Simulation summary

At the DFT (PBEsol) level, gallium antimonide (R-3m, no. 166) shows an energy of formation of 0.16 eV/atom. As measured, GaSb (F-43m) has a formation enthalpy of -41.8 kJ/mol, or -0.217 eV/atom (298 K).
According to DFT (r2SCAN), Na2SrPbS4 (I-42m, no. 121) has an energy of formation of -1.19 eV/atom.
At the DFT (r2SCAN) level, PbTiCSn (P3m1, no. 156) (remark: doubtful: it includes the strain energy of another functional's geometry) shows an energy of formation of 0.45 eV/atom.
At the DFT (PBEsol) level, Na2VNbO6 (Fm-3m, no. 225) shows an energy of formation of -2.41 eV/atom.